Calculated properties

PBEsol gives LiTiRhPb (space group F-43m) (uniaxially strained by -0.5% along [001]) a lowest ω_opt(Γ) (< 0 if imaginary) of 164.8 cm⁻¹, a relative permittivity ε_r (electronic contribution, averaged over directions) of 22.77 and a direction-averaged n(0) of 4.772.
PBEsol gives ScAgS2 (space group R-3m) an atomic volume of 22.2 Å^3/atom.
HLE17 gives Ag2O3 (space group Fdd2) (under biaxial strain of -3% in the (100) plane, other dimensions fixed) a theoretical electronic band gap of 0.76 eV.
rSCAN predicts that GaSH (space group P-6m2) has an electronic density of states near the Fermi level (within about 0.2 eV) of 0.280 states/eV per atom and a Fermi velocity averaged over the Fermi surface of 7.160 10⁵ m/s.
r²SCAN gives GeSi2 (space group P-3m1) (under biaxial strain of +1% in the (0001) plane) an atomic volume of 21.2 Å^3/atom.
HSE12s predicts that Cu3Au-type TiIr3 has an electronic density of states near the Fermi level (within about 0.4 eV) of 0.536 states/eV per atom.
HSE06 predicts that VPt2Al (space group Fm-3m) has an atomic volume of 14.9 Å^3/atom.
rSCAN gives Ag2CuAl3 (space group P-3m1) an electronic density of states near the Fermi level (within about 0.2 eV) of 0.351 states/eV per atom.
PBEsol gives CdN6 (space group C2) (uniaxially strained by -2.4% along [100]) an atomic volume of 14.4 Å^3/atom.
r²SCAN gives Na2InGaSe4 (space group I-4) (remark: without LO-TO splitting) a highest-frequency Γ mode without LO–TO splitting of 248 cm⁻¹.
PBEsol gives Rb2NaZnF6 (space group I4/mmm) (with the lattice vectors of K2NaZnF6) (remark: doubtful: the average over energy may be far from the value at the Fermi level itself, and can even change the other way) an electronic density of states near the Fermi level (within about 0.2 eV) of 0.838 states/eV per atom.
r²SCAN gives BaSiN2 (space group I-42d) a directional harmonic mean hole mass ⟨1/m_h*⟩⁻¹ of 0.746 mₑ.
PBEsol gives PbGe7 (space group P-4m2) an E_form of 0.11 eV atom⁻¹.
HSE06 predicts that Pd2Al3Sn (space group Pn-3m) has an E_form of -0.64 eV atom⁻¹.
HSE06 gives orthorhombic NiGe (space group Pnma) an electronic density of states near the Fermi level (within about 0.4 eV) of 0.207 states/eV per atom.
LAK gives MgTiRhTl (space group F-43m) an E_form of -0.07 eV atom⁻¹.